First-principles data

## gaseous Te(OMe), name: methoxotellurium
ωB97M-V without VV10//ωB97X-D3(BJ) results
net dipole moment: 1.24 D

## gaseous GeCl3(OPh), name: trichloro(phenoxy)germane
ωB97M-V without VV10//ωB97X-D3(BJ) results
net dipole moment: 1.43 D